DFT results

HSE06 predicts that electrons trapped by the film itself in amorphous Al25Hf12.5O62.5 (remark: this method failed its lab check; a learned potential made the glass) has a standard deviation of the (0/-1) charge transition level above the VBM across sites of 0.30 eV, a standard deviation of the (-1/-2) charge transition level above the VBM across sites of 0.45 eV and a standard deviation of the (0/-2) charge transition level above the VBM across sites of 0.25 eV.